Calculated properties

Task: estimate the PBEsol result for a (110)-oriented slab of AlAs (approximately 8 Å thick).
Answer: ionization potential 5.4 eV

Q: What does rev-vdW-DF2 give for the (11-20) Ge3SiSn2 surface (P3m1, #156) (H-passivated thin film, t = 6.3 Å)?
A: The ionization potential is 4.8 eV.

Task: estimate the PBE result for the (10-10) hexagonal GaN surface (d_slab = 5.6 Å).
Answer: ionization potential 5.7 eV
In experiments on GaN (P63mc), the ionisation energy is 7.5 eV (p-type; sum of electron affinity and band gap).

Task: estimate the r2SCAN result for the (100) GeSi5 surface (I-4m2, #119) (H-passivated thin film, t = 7.7 Å).
Answer: ionization potential 4.8 eV

Task: estimate the rev-vdW-DF2 result for an ultrathin sheet of GeS2Sn (Pmc21, #26) (2 layers thick) (remark: doubtful).
Answer: ionization potential 5.2 eV

Q: What does r2SCAN+D4 give for the (11-20) CaIn2P2 surface (P63/mmc, #194) (d_slab = 8.0 Å)?
A: The ionization potential is 4.0 eV.

Task: estimate the WC result for Sb incorporated on the Se sublattice (SbSe) in a sheet of In2SSe (1 in every 8 substituted).
Answer: ionization potential 5.7 eV

Task: estimate the PBEsol result for the (110) C2GeSi3 surface (C2221, #20) (d_slab = 9.1 Å).
Answer: ionization potential 4.7 eV

Task: estimate the PBEsol result for the (0001) surface of α-quartz SiO2 (P3221) (9.1 Å film).
Answer: ionization potential 8.4 eV
When SiO2 (amorphous) is measured, the ionisation energy is 9.4 eV.

Task: estimate the LDA result for the (11-20) Al2AsP surface (R3m, #160) (d_slab = 7.9 Å).
Answer: ionization potential 5.6 eV

Q: What does revTPSS give for the (010) As4Ga3In surface (Cm, #8) (d_slab = 10.4 Å)?
A: The ionization potential is 5.1 eV.

Task: estimate the LDA result for an ultrathin sheet of O2PbSn (P4mm, #99) (3 layers thick) (remark: doubtful).
Answer: ionization potential 5.6 eV